Computed values

FrRaHgSb (F-43m, No. 216), (111) face by r2SCAN meta-GGA => surface energy γ 0.2 J/m^2
tetragonal CsN3 (I4/mcm), (101) surface by r2SCAN meta-GGA => surface energy γ 0.2 J/m^2
Na₂Mg₃Pb₂ (P-42c, No. 112), (101) face by r2SCAN meta-GGA => surface energy γ 0.5 J/m^2
Tl2Sb2SeS3 (P-1), (210) surface by r2SCAN meta-GGA => surface energy γ 0.1 J/m^2